Calculated properties

Calculations on Ba2BiRhO6 (Fm-3m, No. 225) with r²SCAN yield a site-resolved magnetic moment (Rh) of 0.93 μ_B and a site-resolved magnetic moment (O) of 0.12 μ_B.